Simulation summary

compound  symmetry  system  theory  result
C6H4F8N2O6  P-1  under an applied pressure of 0.5 GPa  HSE06+D3  a-axis length 4.943 angstrom; b-axis length 6.255 angstrom; lattice constant c 8.907 angstrom; mass per unit volume 2.170 g/cc; mean NN distance 1.259 angstrom; shortest H–X distance (X in the first shell) 1.088 angstrom
Ti2CrCN2  Fmm2  under an applied pressure of 8 GPa  r²SCAN  a-axis length 4.197 angstrom; b-axis length 4.198 angstrom; lattice constant c 12.54 angstrom; mass per unit volume 5.645 g/cc; mean NN distance 2.062 angstrom